First-principles data

According to r2SCAN with HSE06 band edges, Mn$_\text{Sn}$ in AlSnSbO$_{6}$ [P$\bar{3}$1c, no. 163] (remark: further charges may be stable) has a luminescence band width at 300 K for capture of a hole by the defect with charge -1 of 0.65 eV.
According to r2SCAN with HSE06 band edges, Li on Zn's site in ZnSnF6 [R-3] (in the growth that favours it most) (remark: further charges may be stable) has a ΔE$_{f}$(q = +1) with the Fermi energy at the VBM of 2.27 eV, a ΔE$_{f}$(q = 0) with the Fermi energy at the VBM of 1.30 eV and a ΔE$_{f}$(q = -1) with the Fermi energy at the VBM of 3.29 eV.
According to r2SCAN with HSE06 band edges, As$_\text{Si}$ in orthorhombic BaSi$_{2}$ (site 4c at 0.2 0.25 0.47, in the growth that favours it most) has a midgap formation energy of 0.74 eV.
According to r2SCAN meta-GGA, neutral V$_\text{Au}$ in BaAu$_{5}$ [P6/mmm, no. 191] (site 2c at 1/3 2/3 0, Au-rich) has a ΔE$_{f}$ without atomic relaxation of 0.71 eV.
According to r2SCAN with HSE06 band edges, Ga vacancy in Ga27As26N [P1] (site 1a at 0.52 0.04 0.84) has a transition level (+/2-) above E$_{v}$ of 0.47 eV, a transition level (+/2-) below E$_{c}$ of 0.60 eV, a triple acceptor level (2-/3-) above E$_{v}$ of 0.49 eV and a triple acceptor level (2-/3-) below E$_{c}$ of 0.58 eV.
At the r2SCAN with HSE06 band edges level, V$_\text{Hg}$ in stannite Cu$_{2}$HgSnS$_{4}$ (remark: further charges may be stable) shows an acceptor level (0/-) above E$_{v}$ of 0.03 eV, an acceptor level (0/-) below E$_{c}$ of 0.66 eV, a double acceptor level (-/2-) above E$_{v}$ of 0.14 eV and a double acceptor level (-/2-) below E$_{c}$ of 0.55 eV.
At the r2SCAN+rVV10 level, the Zn$_{3}$Te$_{2}$Se(13$\bar{3}$) surface [Cc, no. 9] (terminated by a half layer of Zn, with Zn$_{4}$Te$_{4}$Se$_{2}$ beneath, from the bulk band edges) shows an E$_{vac}$ − E$_{VBM}$ of 5.6 eV.
At the HSE06 hybrid DFT level, the Ca$_{3}$Ga$_{4}$O$_{9}$(110) surface [Cmm2, no. 35] (terminated by a half layer of O, with Ga beneath, from the bulk band edges) shows an electron affinity (EA) of 3.1 eV.
At the r2SCAN with HSE06 band edges level, F$_\text{O}$ in scheelite-type LaAsO$_{4}$ shows a luminescence band width at 300 K for capture of a hole by the defect with charge -1 of 0.73 eV.
According to HSE06 hybrid DFT, the Ge$_\text{Si}$-Sc$_\text{Si}$ complex in 4H-SiC has a pairing energy (positive = bound) for Ge$_\text{Si}^{0}$ + Sc$_\text{Si}^{0}$ → (Ge$_\text{Si}$-Sc$_\text{Si}$)$^{0}$ of -0.05 eV and a pairing energy (positive = bound) for Ge$_\text{Si}^{0}$ + Sc$_\text{Si}^{-}$ → (Ge$_\text{Si}$-Sc$_\text{Si}$)$^{-}$ of -0.07 eV.
At the r2SCAN meta-GGA level, the Ge$_\text{La}$-H$_\text{i}$ complex in hexagonal La$_{2}$O$_{3}$ [P$\bar{3}$m1, no. 164] (remark: the host may rearrange around Ge_La–H_i(-2)) shows a metastable double acceptor level (-/2-) above E$_{v}$ of 2.12 eV.
According to r2SCAN+rVV10 with HSE06 band edges, As$_\text{Sb}$ in Ba$_{2}$AgSb [Fm$\bar{3}$m, no. 225] (in the growth that favours it most) has a ΔE$_{f}$(q = 0) with the Fermi energy at the VBM of 0.25 eV.